Calculated properties

| formula | symmetry | system | observed | functional | result |
|---|---|---|---|---|---|
| Hf2O9Pb3Sn | P4/mmm, No. 123 | at 1.5 GPa | - | HSE | calculated smallest direct gap 3.629 eV |
| CdMgSe3Zn | P63mc, No. 186 | - | - | GW (G0W0 from HSE06) | calculated smallest direct gap 2.613 eV; median energy of the optical transitions 7.110 eV |
| BaCu2S4Ti | I222, No. 23 | at 4.5 GPa | - | HSE | calculated smallest direct gap 1.335 eV; hole mass (harmonic mean over directions) 0.394 m_e |
| P2Pb3Se6 | P-3, No. 147 | -2% uniaxial strain along [1-100] | - | r²SCAN | calculated smallest direct gap 1.547 eV |
| C4H11NO2S | Pmn21 | +1.12% shear strain between [100] and [001] | - | HSE06+D3 | calculated smallest direct gap 8.098 eV; hole mass (harmonic mean over directions) 1.464 m_e; energy relative to the unstrained cell 0.055 meV/atom; shear stress 0.175 GPa |
| AlCu2GaO4 | P-3m1, No. 164 | +0.8% biaxial strain in the (0001) plane | - | optB88-vdW | calculated smallest direct gap 2.058 eV |
| ordered Ga0.25Al0.75As | R3m, No. 160 | -3% biaxial strain in the (0001) plane, other dimensions held | unstrained Ga0.25Al0.75As (alloy, F-43m): smallest direct gap = 2.42 eV (300 K, Schottky barrier photoresponse) | HSEsol | calculated smallest direct gap 2.437 eV |
| C6H18BGaO | P21/c, No. 14 | - | - | revPBE0 | calculated smallest direct gap 7.771 eV |
| CdCs2HSb | P21/m, No. 11 | - | - | HSE12s | calculated smallest direct gap 2.020 eV; median energy of the optical transitions 3.859 eV |
| GeSi7Sn6 | Imm2, No. 44 | - | - | HSE | calculated smallest direct gap 0.372 eV |
| Cd3O6Y2 | R3m, No. 160 | - | - | HSE | calculated smallest direct gap 2.387 eV |
| SnGeO4 | Cmmm | +2.4% biaxial strain in the (100) plane, other dimensions held | - | GGA-PBEsol | calculated smallest direct gap 0.445 eV |